DFT results

* orthorhombic PdSi4Ti (F222), P = 20 GPa: PET-MAD-S 1.6 (machine-learned potential) volume 12.4 Å³ per atom
* hexagonal FeMoSn (P63/mmc), (0001)-plane biaxial strain: -1%: DFT-PBEsol lattice constant a 4.418 Å, lattice constant c 5.358 Å, density 9.917 g/cm³, mean distance to the nearest neighbour 2.594 Å, shortest distance from Mo to its first shell of neighbours 2.679 Å, longest distance from Mo to its first shell of neighbours 2.881 Å
* tetragonal CKPTi2 (P4mm), -2.25% biaxial (110) strain at constant perpendicular cell length: DFT-PBEsol lowest optical phonon at the zone centre (negative if imaginary) 91.52 cm⁻¹
* monoclinic F8Li4V (P2): PBE+U volume 11.9 Å³ per atom
* trigonal GaGe2SbTe5 (P3m1), P3m1-ordered, unlike-pair fraction 10%: DFT (LDA) volume 27.2 Å³ per atom
* Bi2GeTe4, nanosheet, in-plane strain: +1.5%, biaxial: DFT (LDA) (remark: doubtful) ionization energy 5.58 eV
* orthorhombic Ir3O8 (Cmmm): MACE-MPA-0 (machine-learned potential) bulk modulus 243 GPa
* monoclinic CdCu2O4Sn (C2/m), (001)-plane biaxial strain: +1.5%: DFT-r2SCAN lattice constant a 11.97 Å, lattice constant b 3.307 Å, lattice constant c 5.860 Å, density 6.179 g/cm³, mean distance to the nearest neighbour 1.932 Å, shortest distance from Sn to its first shell of neighbours 2.043 Å